DFT results

| crystal | case | theory | remark | migration barrier in the easiest direction minus the bulk's [eV] | migration barrier in the easiest direction minus the bulk's, plus the segregation energy [eV] |
|---|---|---|---|---|---|
| diffusion of the Co vacancy along the coincidence interface of B20 CoSi(001) with N-terminated TiN(111) | matched at 6:15 surface cells, rotated by 0°, TiN strained by 1.5% and -2.4% | r²SCAN | this method missed its lab check; an idealized interface; the host has moments that may be an artifact; not relaxed in its magnetic state; the saddle's electronic state is unsure; the interface was relaxed in a higher electronic state | -1.34 | -2.09 |
| Al SIA diffusion along the Σ3(112)[1-10] STGB of CsCl-type RuAl | - | r²SCAN | not checked against measurements; the defect's lowest form includes an antisite, and might come apart; a path might leave an antisite behind | -0.12 | -1.06 |